{"formula": "PbSi3CGe3", "sg": "Pmm2, orthorhombic", "xc": "DFT (PBEsol)", "bulk modulus B [GPa]": 81}
{"formula": "Ti5Pt3", "sg": "P4/mmm, tetragonal", "xc": "PET-OMat-S (machine-learned potential)", "bulk modulus B [GPa]": 157}